Relaxed structures from a DFT study of the reaction Si-N-H* + TaCl5 → Si-N-TaCl4* + HCl (next cycle's ligand exchange; following N-H* + SiCl4 → N-SiCl3* + HCl and then N-SiCl3* + NH3 → N-SiCl2(NH2)* + HCl and then N-SiCl2(NH2)* + NH3 → N-SiCl(NH2)2* + HCl and then N-SiCl(NH2)2* + NH3 → N-Si(NH2)3* + HCl; the grafted Si is bonded to one NH of the surface) on β-Si3N4(0001) with 6.0 NH2 and 6.0 NH per nm²

They can include metastable forms, forms that only their symmetry keeps from distorting, and reference structures, such as a clean host or a free molecule. Many lattices were held, and may come from another functional. Learned potentials proposed many of the starting structures, and made any amorphous part.

A slab (4 Cl, 49 H, 72 N, 46 Si and 1 Ta atoms), relaxed in r2SCAN+rVV10 with the first 60 atoms held:
172
Lattice="13.1581 0 0 -6.5791 11.3953 0 0 0 27.5" pbc="T T F"
H 10.907 0.976 6
H 6.859 1.361 6
H 1.971 1.461 6
H 4.328 4.775 6
H 0.28 5.159 6
H 8.55 5.26 6
H -2.251 8.573 6
H 6.859 8.958 6
H 1.971 9.058 6
H 4.546 1.866 6.36
H -0.657 2.727 6.36
H 9.268 3.005 6.359
H -2.033 5.664 6.36
H 5.922 6.525 6.36
H 2.69 6.803 6.359
H 4.546 9.463 6.36
H -0.657 10.323 6.36
H -3.89 10.602 6.359
N 8.772 0 7.197
Si 10.487 0.212 7.197
Si 7.731 1.378 7.197
Si 1.52 2.207 7.197
N -0.203 2.392 7.197
N 4.609 2.426 7.197
N 8.752 2.779 7.197
N 2.193 3.798 7.197
Si 3.908 4.011 7.197
Si 1.152 5.177 7.197
Si 8.099 6.006 7.197
N -1.97 6.225 7.197
N 6.376 6.19 7.197
N 2.173 6.577 7.197
N -4.386 7.597 7.197
Si -2.672 7.809 7.197
Si 7.731 8.975 7.197
Si 1.52 9.804 7.197
N -0.203 9.989 7.197
N 4.609 10.023 7.197
N -4.406 10.375 7.197
N 4.386 0 8.649
N 10.985 1.02 8.649
N 1.97 1.372 8.649
N 6.782 1.406 8.649
Si 5.059 1.591 8.649
Si -1.152 2.42 8.649
Si 9.251 3.586 8.649
N -2.193 3.798 8.649
N 4.406 4.818 8.649
N 0.203 5.205 8.649
N 8.549 5.171 8.649
Si -1.52 5.39 8.649
Si 5.427 6.218 8.649
Si 2.672 7.384 8.649
N 4.386 7.597 8.649
N -2.173 8.617 8.649
N 1.97 8.969 8.649
N 6.782 9.003 8.649
Si 5.059 9.188 8.649
Si -1.152 10.017 8.649
Si -3.908 11.183 8.649
Si 10.491 0.203 10.098
Si 7.741 1.389 10.102
Si 1.503 2.206 10.102
N -0.222 2.391 10.099
N 4.619 2.414 10.093
N 8.759 2.796 10.099
N 2.189 3.796 10.125
Si 3.91 3.996 10.098
Si 1.154 5.186 10.102
Si 8.086 6.009 10.105
N -1.97 6.209 10.094
N 6.359 6.195 10.099
N 2.176 6.589 10.091
N -4.39 7.602 10.136
Si -2.665 7.799 10.105
Si 7.738 8.991 10.104
Si 1.506 9.802 10.105
N -0.217 9.981 10.094
N 4.617 10.012 10.086
N -4.397 10.389 10.092
N 2.196 11.393 10.126
Si 5.064 9.174 11.531
Si -3.884 11.204 11.541
N 4.407 0 11.629
N 10.996 0.998 11.554
N 1.953 1.366 11.551
N 6.805 1.416 11.554
Si 5.09 1.587 11.551
Si -1.162 2.409 11.565
Si 9.237 3.613 11.56
N 4.401 4.799 11.551
N 0.205 5.219 11.552
N 8.53 5.192 11.567
Si -1.515 5.388 11.56
Si 5.407 6.2 11.554
Si 2.656 7.397 11.552
N 4.379 7.593 11.639
N -2.17 8.594 11.559
N 1.949 8.972 11.563
N 6.792 9.041 11.575
Si -1.155 9.994 11.559
N 10.96 3.797 11.659
N 4.584 2.449 12.929
N 8.725 2.737 12.936
N 6.412 6.228 12.933
N -2.035 6.255 12.937
N 2.181 6.504 12.932
N -0.155 9.999 12.944
N 4.519 10.03 12.913
N -4.33 10.32 12.927
Si 10.453 0.233 13.006
Si 7.71 1.362 13.032
Si 1.544 2.194 13.02
N -0.158 2.397 12.952
Si 3.886 4.001 13.002
Si 1.135 5.15 13.013
Si 8.105 6.018 13.04
Si -2.684 7.832 13.038
Si 7.762 8.995 13.015
Si 1.535 9.806 13.039
N 2.181 3.789 13.149
N 8.764 0.001 13.157
N 8.752 7.615 13.199
H 4.014 9.394 13.535
H 4.183 1.824 13.63
H -0.472 3.103 13.623
H -2.417 5.625 13.643
H 2.962 6.411 13.585
H -3.537 10.221 13.569
H -0.515 10.649 13.643
H 9.398 2.841 13.688
H 5.973 6.665 13.739
H 5.848 9.747 13.98
H 1.811 7.947 14.31
N 2.173 1.405 14.414
N 4.296 4.882 14.423
N 0.136 5.078 14.417
N -2.257 8.734 14.43
N 2.053 8.932 14.431
N 6.748 9.463 14.437
N 10.939 0.958 14.486
N 6.762 1.258 14.457
N 8.646 5.208 14.461
H 2.03 0.418 14.554
H 11.841 1.397 14.601
H 5.273 5.004 14.645
H -0.508 5.843 14.569
H -1.284 8.905 14.636
H -5.978 10.377 14.608
H 6.106 1.984 14.7
H 8.233 4.309 14.669
H 10.246 1.294 15.138
H 3.795 4.578 15.249
H 7.236 0.857 15.26
H 2.049 1.902 15.287
H 0.633 4.864 15.273
H 8.622 5.803 15.284
H -2.812 8.569 15.263
H 4.411 10.693 15.53
Si 2.678 9.234 16.003
N 4.355 9.759 15.993
Cl 5.793 6.921 16.19
H 2.966 6.95 16.439
Ta 6.119 9.199 16.622
N 1.857 10.556 16.74
N 2.487 7.749 16.838
Cl 0.125 0.09 16.874
Cl -4.67 8.73 16.899
H 0.879 10.415 16.965
H 2.319 10.997 17.525
H 2.685 7.766 17.831
Cl 5.595 8.9 18.855

A slab (4 Cl, 49 H, 72 N, 46 Si and 1 Ta atoms), relaxed in r2SCAN+rVV10 with the first 60 atoms held:
172
Lattice="13.1581 0 0 -6.5791 11.3953 0 0 0 27.5" pbc="T T F"
H 10.907 0.976 6
H 6.859 1.361 6
H 1.971 1.461 6
H 4.328 4.775 6
H 0.28 5.159 6
H 8.55 5.26 6
H -2.251 8.573 6
H 6.859 8.958 6
H 1.971 9.058 6
H 4.546 1.866 6.36
H -0.657 2.727 6.36
H 9.268 3.005 6.359
H -2.033 5.664 6.36
H 5.922 6.525 6.36
H 2.69 6.803 6.359
H 4.546 9.463 6.36
H -0.657 10.323 6.36
H -3.89 10.602 6.359
N 8.772 0 7.197
Si 10.487 0.212 7.197
Si 7.731 1.378 7.197
Si 1.52 2.207 7.197
N -0.203 2.392 7.197
N 4.609 2.426 7.197
N 8.752 2.779 7.197
N 2.193 3.798 7.197
Si 3.908 4.011 7.197
Si 1.152 5.177 7.197
Si 8.099 6.006 7.197
N -1.97 6.225 7.197
N 6.376 6.19 7.197
N 2.173 6.577 7.197
N -4.386 7.597 7.197
Si -2.672 7.809 7.197
Si 7.731 8.975 7.197
Si 1.52 9.804 7.197
N -0.203 9.989 7.197
N 4.609 10.023 7.197
N -4.406 10.375 7.197
N 4.386 0 8.649
N 10.985 1.02 8.649
N 1.97 1.372 8.649
N 6.782 1.406 8.649
Si 5.059 1.591 8.649
Si -1.152 2.42 8.649
Si 9.251 3.586 8.649
N -2.193 3.798 8.649
N 4.406 4.818 8.649
N 0.203 5.205 8.649
N 8.549 5.171 8.649
Si -1.52 5.39 8.649
Si 5.427 6.218 8.649
Si 2.672 7.384 8.649
N 4.386 7.597 8.649
N -2.173 8.617 8.649
N 1.97 8.969 8.649
N 6.782 9.003 8.649
Si 5.059 9.188 8.649
Si -1.152 10.017 8.649
Si -3.908 11.183 8.649
Si 10.491 0.203 10.099
Si 7.74 1.388 10.103
Si 1.502 2.206 10.102
N -0.223 2.389 10.1
N 4.62 2.412 10.092
N 8.759 2.796 10.098
N 2.189 3.796 10.125
Si 3.911 3.995 10.098
Si 1.156 5.187 10.102
Si 8.085 6.01 10.105
N -1.969 6.211 10.093
N 6.359 6.194 10.099
N 2.175 6.591 10.093
N 8.767 7.602 10.132
Si -2.668 7.798 10.103
Si 7.737 8.991 10.103
Si 1.509 9.802 10.106
N -0.215 9.982 10.096
N 4.618 10.012 10.086
N -4.398 10.389 10.093
N 2.196 11.394 10.127
Si 5.09 1.584 11.549
N 4.402 4.798 11.548
Si 5.062 9.174 11.532
Si -3.89 11.205 11.543
N 10.989 0.998 11.558
N 1.95 1.368 11.551
N 6.805 1.409 11.555
Si -1.165 2.407 11.566
Si 9.24 3.615 11.556
N 0.207 5.223 11.552
N 8.536 5.196 11.565
Si -1.512 5.388 11.557
Si 5.407 6.199 11.554
Si 2.657 7.399 11.554
N 4.379 7.592 11.638
N -2.177 8.596 11.558
N 1.953 8.977 11.565
N 6.791 9.039 11.573
Si -1.16 9.993 11.554
N -2.177 11.392 11.633
N 10.962 3.799 11.656
N 4.568 2.446 12.92
N 8.722 2.744 12.927
N 6.416 6.23 12.93
N -2.028 6.254 12.939
N 2.183 6.512 12.938
N -0.155 9.978 12.937
N 4.515 10.029 12.913
N -4.342 10.321 12.93
Si 10.45 0.231 13.015
Si 7.714 1.371 13.04
Si 1.543 2.2 13.018
N -0.159 2.398 12.952
Si 3.883 4.003 13.002
Si 1.136 5.157 13.014
Si 8.106 6.017 13.039
Si -2.681 7.828 13.036
Si 7.759 8.985 13.012
Si 1.536 9.8 13.047
N 2.178 3.795 13.146
N 8.754 0.001 13.176
N 8.758 7.613 13.19
H 4.017 9.394 13.543
H 4.155 1.826 13.619
H -0.475 3.101 13.625
H -2.415 5.623 13.641
H 2.967 6.415 13.588
H -3.562 10.255 13.587
H 9.334 2.913 13.717
H 5.967 6.638 13.745
H -0.638 10.369 13.736
H 5.848 9.716 13.994
H 1.925 7.951 14.339
N 2.173 1.415 14.415
N 4.309 4.875 14.409
N 0.136 5.075 14.418
N -2.239 8.711 14.445
N 2.067 8.955 14.446
N 6.747 9.419 14.44
N 10.969 0.924 14.501
N 6.863 1.486 14.526
N 8.641 5.213 14.468
H 1.971 0.445 14.594
H 11.886 1.346 14.566
H 6.133 2.188 14.558
H -0.519 5.83 14.57
H 7.177 10.328 14.638
H 8.198 4.336 14.709
H 5.277 4.989 14.663
H -1.271 8.716 14.733
H 6.547 0.656 15.009
H 10.303 1.379 15.108
H 3.742 4.738 15.234
H -2.853 8.571 15.243
H 2.097 1.945 15.274
H 0.634 4.858 15.272
H 8.644 5.829 15.276
H 4.463 10.659 15.586
H 8.258 0.139 15.914
Si 2.65 9.362 16.019
N 4.377 9.713 16.021
Cl 5.712 6.87 16.222
N 1.775 10.742 16.538
Ta 6.13 9.125 16.635
Cl 0.213 0 16.881
Cl -4.664 8.565 16.861
N 2.451 8.017 17.043
H 1.538 7.811 17.421
H 1.937 11.071 17.481
H 3.177 7.783 17.705
Cl 5.643 8.859 18.88

A slab (4 Cl, 49 H, 72 N, 46 Si and 1 Ta atoms), relaxed in r2SCAN+rVV10 with the first 60 atoms held:
172
Lattice="13.1581 0 0 -6.5791 11.3953 0 0 0 27.5" pbc="T T F"
H 10.907 0.976 6
H 6.859 1.361 6
H 1.971 1.461 6
H 4.328 4.775 6
H 0.28 5.159 6
H 8.55 5.26 6
H -2.251 8.573 6
H 6.859 8.958 6
H 1.971 9.058 6
H 4.546 1.866 6.36
H -0.657 2.727 6.36
H 9.268 3.005 6.359
H -2.033 5.664 6.36
H 5.922 6.525 6.36
H 2.69 6.803 6.359
H 4.546 9.463 6.36
H -0.657 10.323 6.36
H -3.89 10.602 6.359
N 8.772 0 7.197
Si 10.487 0.212 7.197
Si 7.731 1.378 7.197
Si 1.52 2.207 7.197
N -0.203 2.392 7.197
N 4.609 2.426 7.197
N 8.752 2.779 7.197
N 2.193 3.798 7.197
Si 3.908 4.011 7.197
Si 1.152 5.177 7.197
Si 8.099 6.006 7.197
N -1.97 6.225 7.197
N 6.376 6.19 7.197
N 2.173 6.577 7.197
N -4.386 7.597 7.197
Si -2.672 7.809 7.197
Si 7.731 8.975 7.197
Si 1.52 9.804 7.197
N -0.203 9.989 7.197
N 4.609 10.023 7.197
N -4.406 10.375 7.197
N 4.386 0 8.649
N 10.985 1.02 8.649
N 1.97 1.372 8.649
N 6.782 1.406 8.649
Si 5.059 1.591 8.649
Si -1.152 2.42 8.649
Si 9.251 3.586 8.649
N -2.193 3.798 8.649
N 4.406 4.818 8.649
N 0.203 5.205 8.649
N 8.549 5.171 8.649
Si -1.52 5.39 8.649
Si 5.427 6.218 8.649
Si 2.672 7.384 8.649
N 4.386 7.597 8.649
N -2.173 8.617 8.649
N 1.97 8.969 8.649
N 6.782 9.003 8.649
Si 5.059 9.188 8.649
Si -1.152 10.017 8.649
Si -3.908 11.183 8.649
Si 10.491 0.201 10.099
Si 7.736 1.387 10.102
Si 1.504 2.207 10.104
N -0.221 2.393 10.095
N 4.618 2.414 10.095
N 8.759 2.791 10.096
N 2.192 3.798 10.132
Si 3.913 3.998 10.102
Si 1.158 5.189 10.102
Si 8.087 6.008 10.102
N -1.963 6.211 10.094
N 6.361 6.19 10.095
N 2.18 6.592 10.094
N -4.384 7.598 10.13
Si -2.663 7.798 10.103
Si 7.741 8.987 10.1
Si 1.504 9.802 10.105
N -0.22 9.987 10.095
N 4.618 10.011 10.091
N -4.399 10.389 10.094
N 2.192 11.392 10.132
N 10.985 1.006 11.55
Si 5.08 9.182 11.545
N 4.385 0 11.645
N 1.947 1.373 11.558
N 6.795 1.416 11.554
Si 5.076 1.586 11.556
Si -1.166 2.41 11.556
Si 9.241 3.604 11.554
N 10.96 3.799 11.65
N 4.41 4.802 11.557
N 0.213 5.221 11.555
N 8.531 5.179 11.557
Si -1.508 5.386 11.555
Si 5.418 6.205 11.555
Si 2.669 7.402 11.552
N 4.388 7.597 11.648
N -2.166 8.599 11.558
N 1.949 8.974 11.565
N 6.798 9.011 11.553
Si -1.162 10.007 11.558
Si -3.912 11.198 11.556
N -0.16 2.431 12.937
N 4.556 2.45 12.936
N 8.73 2.729 12.931
N -2.022 6.249 12.936
N 6.418 6.216 12.941
N 2.192 6.505 12.932
N -0.157 10.028 12.937
N 4.568 10.057 12.918
N -4.401 10.317 12.936
Si 10.472 0.229 13.012
Si 7.706 1.362 13.031
Si 1.534 2.205 13.023
Si 3.893 4.019 13.015
Si 1.139 5.152 13.018
Si 8.114 6.004 13.025
Si -2.68 7.824 13.023
Si 7.727 8.956 13.016
Si 1.534 9.823 13.029
N 8.774 0.009 13.189
N 2.191 3.795 13.175
N 8.772 7.593 13.184
H 4.139 1.816 13.62
H -0.487 3.119 13.618
H -2.419 5.613 13.627
H 2.98 6.396 13.574
H 6.081 6.895 13.625
H 4.231 9.418 13.632
H -3.643 10.27 13.619
H -0.497 10.705 13.624
H 9.369 2.875 13.704
H 1.784 7.912 14.191
N 6.698 1.272 14.417
N 2.089 1.373 14.428
N 4.326 4.924 14.436
N 0.141 5.1 14.423
N 8.656 5.17 14.44
N -2.236 8.724 14.426
N 1.987 8.897 14.41
N 6.717 8.906 14.424
H 1.795 0.412 14.543
N 11.028 0.922 14.489
H 11.983 1.264 14.484
H 5.315 5.12 14.543
H -0.519 5.857 14.542
H 6.024 2.012 14.552
H -1.256 8.938 14.557
H 6.116 9.71 14.553
H 8.23 4.28 14.661
H 10.438 1.538 15.035
H 7.192 1.066 15.279
H 1.992 1.887 15.294
H 3.961 4.494 15.28
H 0.647 4.933 15.285
H 8.702 5.747 15.271
H -2.665 8.414 15.288
H 7.233 8.707 15.274
H 4.093 10.918 15.627
H 3.257 6.794 15.935
Si 2.494 9.046 16.014
N 3.866 10.15 16.306
N 2.81 7.464 16.549
H 4.743 9.698 16.548
Cl 8.882 1.689 16.957
N 1.601 9.953 17.165
H 3.056 7.308 17.516
H 0.65 9.8 17.475
Ta 2.912 11.089 18.139
Cl 11.625 0.713 18.307
Cl 3.822 9.309 19.387
Cl 8.061 0.251 19.848

A slab (4 Cl, 49 H, 72 N, 46 Si and 1 Ta atoms), relaxed in r2SCAN+rVV10 with the first 60 atoms held:
172
Lattice="13.1581 0 0 -6.5791 11.3953 0 0 0 27.5" pbc="T T F"
H 10.907 0.976 6
H 6.859 1.361 6
H 1.971 1.461 6
H 4.328 4.775 6
H 0.28 5.159 6
H 8.55 5.26 6
H -2.251 8.573 6
H 6.859 8.958 6
H 1.971 9.058 6
H 4.546 1.866 6.36
H -0.657 2.727 6.36
H 9.268 3.005 6.359
H -2.033 5.664 6.36
H 5.922 6.525 6.36
H 2.69 6.803 6.359
H 4.546 9.463 6.36
H -0.657 10.323 6.36
H -3.89 10.602 6.359
N 8.772 0 7.197
Si 10.487 0.212 7.197
Si 7.731 1.378 7.197
Si 1.52 2.207 7.197
N -0.203 2.392 7.197
N 4.609 2.426 7.197
N 8.752 2.779 7.197
N 2.193 3.798 7.197
Si 3.908 4.011 7.197
Si 1.152 5.177 7.197
Si 8.099 6.006 7.197
N -1.97 6.225 7.197
N 6.376 6.19 7.197
N 2.173 6.577 7.197
N -4.386 7.597 7.197
Si -2.672 7.809 7.197
Si 7.731 8.975 7.197
Si 1.52 9.804 7.197
N -0.203 9.989 7.197
N 4.609 10.023 7.197
N -4.406 10.375 7.197
N 4.386 0 8.649
N 10.985 1.02 8.649
N 1.97 1.372 8.649
N 6.782 1.406 8.649
Si 5.059 1.591 8.649
Si -1.152 2.42 8.649
Si 9.251 3.586 8.649
N -2.193 3.798 8.649
N 4.406 4.818 8.649
N 0.203 5.205 8.649
N 8.549 5.171 8.649
Si -1.52 5.39 8.649
Si 5.427 6.218 8.649
Si 2.672 7.384 8.649
N 4.386 7.597 8.649
N -2.173 8.617 8.649
N 1.97 8.969 8.649
N 6.782 9.003 8.649
Si 5.059 9.188 8.649
Si -1.152 10.017 8.649
Si -3.908 11.183 8.649
Si 10.493 0.201 10.103
Si 7.738 1.387 10.102
Si 1.504 2.208 10.102
N -0.221 2.392 10.096
N 4.618 2.414 10.095
N 8.761 2.79 10.097
N 2.193 3.798 10.129
Si 3.913 3.998 10.101
Si 1.159 5.189 10.102
Si 8.087 6.011 10.099
N -1.96 6.212 10.096
N 6.361 6.189 10.094
N 2.183 6.59 10.095
N -4.385 7.6 10.123
Si -2.665 7.798 10.099
Si 7.739 8.988 10.101
Si 1.506 9.804 10.1
N -0.217 9.989 10.091
N 4.617 10.009 10.096
N -4.402 10.392 10.094
N 2.193 11.393 10.127
Si 9.247 3.612 11.549
N -2.17 8.605 11.547
Si -1.169 10.011 11.547
N 4.382 0.004 11.641
N 10.986 1.003 11.558
N 1.951 1.378 11.555
N 6.795 1.414 11.555
Si 5.077 1.588 11.557
Si -1.165 2.407 11.56
N 4.412 4.799 11.557
N 0.22 5.223 11.558
N 8.541 5.186 11.552
Si -1.501 5.392 11.561
Si 5.421 6.202 11.556
Si 2.672 7.398 11.555
N 4.39 7.593 11.65
N 1.953 8.97 11.559
N 6.796 9.012 11.555
Si 5.079 9.181 11.553
Si -3.915 11.2 11.556
N -2.191 3.803 11.655
N -0.156 2.422 12.94
N 4.58 2.45 12.947
N 8.72 2.745 12.926
N 6.424 6.208 12.94
N -2.004 6.269 12.939
N -0.159 10.035 12.919
N 4.568 10.05 12.931
N -4.409 10.326 12.938
Si 10.476 0.22 13.027
Si 7.716 1.367 13.022
Si 1.54 2.207 13.02
Si 3.904 4.018 13.018
Si 1.149 5.156 13.021
Si 8.121 6.013 13.017
N 2.189 6.523 12.95
Si -2.681 7.839 13.015
Si 7.723 8.962 13.021
Si 1.531 9.827 13.005
N 8.772 0.012 13.157
N 2.199 3.796 13.172
N -4.384 7.6 13.167
H 4.154 1.817 13.627
H -0.487 3.111 13.618
H 2.982 6.406 13.587
H 6.088 6.89 13.622
H -3.647 10.27 13.618
H -0.518 10.684 13.618
H 9.287 2.983 13.729
H -2.362 5.638 13.654
H 4.249 9.425 13.667
H 1.828 7.952 14.261
N 2.108 1.38 14.424
N 4.327 4.935 14.424
N 0.157 5.079 14.425
N 8.659 5.183 14.443
N -2.261 8.766 14.406
N 6.732 8.886 14.436
N 1.966 8.953 14.442
N 11.012 0.899 14.524
H 11.985 1.189 14.513
N 6.765 1.285 14.462
H 1.815 0.422 14.56
H 6.096 2.021 14.639
H 5.304 5.155 14.56
H -0.483 5.832 14.636
H -1.27 8.893 14.571
H 6.113 9.665 14.62
H 8.144 4.357 14.718
H 10.464 1.648 14.93
H 8.79 5.789 15.244
H 7.305 1.049 15.289
H 2.055 1.908 15.285
H 3.904 4.596 15.28
H 0.603 4.744 15.268
H -2.681 8.407 15.257
H 7.24 8.632 15.275
H 3.384 11.1 15.934
Si 1.633 9.46 16.023
H -0.63 10.416 16.203
N -0.005 9.682 16.52
N 2.595 10.758 16.479
H 1.646 7.146 16.762
Cl -1.247 6.75 16.991
N 1.726 8.077 17.164
H 2.487 11.207 17.376
H 2.496 8.066 17.825
Ta -0.296 8.605 18.154
Cl -2.378 9.447 18.627
Cl 0.832 10.173 19.504
Cl 0.421 6.995 19.728
